DFT results

Within r2SCAN meta-GGA, tetragonal Mn8FeGe7N16 (space group P-4) is found to have a bulk modulus K of 165 GPa.